At the DFT-r2SCAN level, Ac3 Cu4 Si4(001) (Pmmn, No. 59) shows a surface energy σ of 0.43 J/m2.
According to DFT-r2SCAN, Au1 Bi3 Ni1(001) (P2$_1$/m, No. 11) (slab: large) has an E$_{ads}$(H) from r2SCAN of 0.46 eV, a ΔE_CO* (r2SCAN) of -0.06 eV and a r2SCAN adsorption energy of H relative to that of CO of 0.52 eV.
At the DFT-r2SCAN level, Ac1 Ba4 In2 O10 Sn1 (P4/mmm, No. 123) shows a ρ of 6.98 g/cc, an energy above the convex hull of competing phases of 37 meV per atom and a cohesive energy of 5.21 eV/atom.
At the DFT-r2SCAN level, Co2 Ni1 Pt3(001) (P2$_1$/m, No. 11) shows a workfunction of 5.04 eV.
According to DFT-r2SCAN, SiB6 (R-3m) has a ρ of 2.16 g/cc, an energy above the convex hull of competing phases of 103 meV per atom and a cohesive energy of 5.90 eV/atom. Experimentally, SiB6 (phase not stated) has a density of 2.43 g/cm³.
At the DFT-r2SCAN level, Cu3 Ga1 Ni9 V3 (P2$_1$/m, No. 11) shows a compression modulus of 212 GPa.
According to DFT-HSE06, I3 In1 V1 (Cmcm, No. 63) has a calculated minimum direct energy gap of 2.80 eV.
According to G0W0 with spin-orbit coupling, As4 Cd1 Mg1 Sn2 (I$\bar{4}$, No. 82) has a calculated bandgap of 0.82 eV.
At the DFT-HSE06 level, Cs3 Mo2 N5 (I4$_1$, No. 80) shows a calculated bandgap of 2.48 eV.
According to r2SCAN+rVV10, Ga15 Pb1 Sb15 Sn1(01$\bar{1}$2) (R3m, No. 160) has a surface energy σ of 0.81 J/m2.
At the DFT-r2SCAN level, Mn1 Si3 Ta4(112) (I4/mcm, No. 140) shows a surface energy σ of 2.46 J/m2.
According to r2SCAN+U, the (20-3) surface of MnTi2O6 (C2/m) (on: cation) has a H$_2$O adsorption energy at a metal or metalloid cation site of -1.09 eV, a NH$_3$ adsorption energy at a metal or metalloid cation site of -1.59 eV and a H$_2$O adsorption energy minus NH$_3$ adsorption energy on a metal/metalloid cation of 0.50 eV.
According to DFT-HSE06, Ca2 Cl7 Rb3 (I4/mmm, No. 139) has a calculated minimum direct energy gap of 6.51 eV.
According to r2SCAN+rVV10, Cd2TaF6 (P-1) has a mean atomic volume of 16.9 Å³/atom.
According to DFT-r2SCAN, Ge2 Mo1 N4 (P$\bar{6}$m2, No. 187) has a ρ of 6.08 g/cc, an energy above the convex hull of competing phases of -49 meV per atom and a cohesive energy of 4.99 eV/atom.
At the DFT-r2SCAN level, Ba3 N2 O12 Si6(20$\bar{1}$) (Cm, No. 8) (remark: perhaps lowered by a distortion) shows a surface energy σ of 0.91 J/m2.
According to DFT-r2SCAN, Hf3Si2S (Pmmn) has a net magnetic moment μ of 0.00 μB/atom.
According to DFT-HSE06, Gd7Ti5O20 (Pmc21) has a calculated minimum direct energy gap of 2.62 eV and a calculated SOC-corrected band gap of 2.62 eV.
According to r2SCAN+U, a H interstitial in Mg4 Mn1 O5 (I4/m, No. 87) has a H–host binding energy for a single guest atom of -3.17 eV, a change in cell volume induced by one extra hydrogen atom of 3.9 Å3 and a change in total magnetization of the cell upon insertion of one H atom of 1 μ_B.
According to r2SCAN, against HSE06's band edges, a Zr-on-Ta substitution in O5 Ta2 (P4/nmm, No. 129) has a depth of the donor charge transition level from the CBM of 3.27 eV, an acceptor level position above E$_v$ of 1.25 eV and a depth of the defect's deepest level from the nearer band edge of 1.25 eV.
According to r2SCAN+rVV10, F2 Ge1 (P2$_1$2$_1$2$_1$, No. 19) has a hole self-trapping energy of 1.33 eV, a hole polaron level above the VBM of 3.09 eV and an energy barrier for small-polaron hopping of holes of 0.45 eV.
According to DFT-r2SCAN, Er1 Mg1 Ni1 (P$\bar{6}$2m, No. 189) has a compression modulus of 75 GPa.
According to r2SCAN+rVV10, Al15 Ge1 S16 Te8(110) (Cm, No. 8) has a surface energy σ of 0.54 J/m2.
According to r2SCAN+rVV10, Cs1 Hf2 Sc5 Te12 (C2/m, No. 12) has a compression modulus of 24 GPa.
At the r2SCAN+rVV10 level, Cl36 Gd1 Li1 Pb4 Th6 (P$\bar{3}$, No. 147) shows an enthalpy of formation of -2.22 eV/atom.
According to DFT-r2SCAN, N4 Si3 (R3, No. 146) has a ρ of 3.03 g/cc, an energy above the convex hull of competing phases of 164 meV per atom and a cohesive energy of 5.86 eV/atom. As measured, N4 Si3 (hexagonal) has a cohesive energy of 5.93 eV per atom (atomization energy from thermochemical data at 298 K). As measured, N4 Si3 (phase not stated) has a density of 3.1 g/cm³ (bulk).
At the DFT-r2SCAN level, Ba2 La1 N2 (R$\bar{3}$m, No. 166) shows a net magnetic moment μ of 0.00 μB/atom.
According to DFT-r2SCAN, Ti5Ge4 (Pnma) has an elongation of the Wulff shape of 1.01, a flatness of the crystal's equilibrium form of 1.04, a proportion of the equilibrium particle surface occupied by the dominant facet type of 17 %, an area-averaged γ of the equilibrium crystal shape (ECS) of 1.79 J/m2, an E$_f$ of a 5 nm nanoparticle of -0.515 eV/atom and a sphericity Ψ of the equilibrium particle shape of 0.97.
At the DFT-r2SCAN level, Cs3RbSc12Hf8N24 (P-3m1) shows a mean atomic volume of 13.2 Å³/atom.
According to DFT-HSE06, N-wollastonite (YSiO$_2$N) (C2/c, No. 15) has a calculated bandgap of 5.71 eV.
According to HSE06, as a correction to r2SCAN+U+rVV10, Li2 Ni4 O5(0001) (P$\bar{3}$m1, No. 164) (against: water) has an IP (HSE06) of 3.43 eV and an EA (HSE06) of -1.38 eV.
At the r2SCAN+rVV10 level, Mg32InBi26 (P-31m) shows a ρ of 6.22 g/cc, an energy above the convex hull of competing phases of 36 meV per atom, a cohesive energy of 2.40 eV/atom and a Fermi-level density of states of 0.08 per eV per atom.